DFT results

Q: What does LDA give for Al-site Ge (Ge_{Al}) (site 2 of 2) in Al2B3N5 in No. 160 (1 in 8) (remark: doubtful)?
A: The total magnetization of the cell is 0.321 μ_B and the largest on-site spin moment is 0.010 μ_B.